Computed values

Crystal	Symmetry	Case	Method	Remark	Result
V3Mn2Co	P4/mmm	-	SevenNet-0 (machine-learned potential)	-	polycrystalline shear modulus in the Voigt-Reuss-Hill approximation 34.19 GPa; modulus of elasticity (Hill average) 97.20 GPa; elastic stiffness c11 251.0 GPa; elastic stiffness c12 190.3 GPa; elastic stiffness c13 182.3 GPa; elastic stiffness c33 245.2 GPa
SmCo2Ge2	I4/mmm	-	PBEsol+DMFT	-	largest long-lived d-shell local moment in the paramagnetic state 0.200 Bohr magnetons; largest instantaneous d-shell moment m<sub>inst</sub> 1.418 Bohr magnetons; m*/m<sub>band</sub> 1.324
ordered Cs<sub>0.4</sub>Li<sub>0.6</sub>I	C2/m	-	HSE03+SOC	-	computed minimum vertical band gap 4.361 eV
TaW<sub>6</sub>Mo	Cmmm	neutral molybdenum-site vacancy, calculated in a cell of 32 atoms	GGA-PBEsol	-	electronic DOS in a window of about ±0.4 eV centered on the Fermi energy 0.505 states/eV per atom
Ru<sub>2</sub>PtCuAl<sub>2</sub>(010)	Cmmm	12.6-Å-thick slab	BLYP	-	surface energy σ 1.73 J m-2
NbNiSn	F-43m	neutral interstitial niobium, supercell size: 24 atoms, reference: pure elements	HSE	doubtful: it includes the strain energy of another functional's geometry	formation energy E<sub>f</sub> 1.51 eV
W<sub>4</sub>Mo<sub>5</sub>	I4/mmm	-	r²SCAN+SOC	-	electronic DOS in a window of about ±0.2 eV centered on the Fermi energy 0.481 states/eV per atom
Ga<sub>3</sub>N<sub>2</sub>P(11-20)	P3m1	8.5-Å-thick slab	HSE	-	computed minimum vertical band gap 1.276 eV
Sc5Co	C2/m	(100) surface, 15.2 Å film	r²SCAN+rVV10	-	vacuum work function 3.27 eV
Cs<sub>3</sub>RbCd<sub>2</sub>Pb<sub>2</sub>	Pm	-	GGA-PBEsol	-	enthalpy of mixing ΔH<sub>mix</sub> from the Cmcm end members Cs<sub>2</sub>CdPb and Rb<sub>2</sub>CdPb 1.422 meV per atom
Ir<sub>2</sub>AuSi<sub>2</sub>	I4/mmm	-	PET-OMAD-S (machine-learned potential)	-	bulk modulus K 204 GPa
ordered Cs<sub>0.875</sub>Na<sub>0.125</sub>Te	Cm	-	vdW-DF-cx	doubtful: it includes the strain energy of another functional's geometry	formation energy per atom -1.02 eV/atom